Simulation summary

r2SCAN+SOC run on orthorhombic ZrSnO₄ (space group Cmmm), hole transport finished: S at carrier concentration 1e+18 cm⁻³ and T = 900 K = 721 μV K⁻¹, S at carrier concentration 1e+19 cm⁻³ and T = 900 K = 523 μV K⁻¹, S at carrier concentration 1e+20 cm⁻³ and T = 900 K = 327 μV K⁻¹, S at carrier concentration 1e+21 cm⁻³ and T = 900 K = 152 μV K⁻¹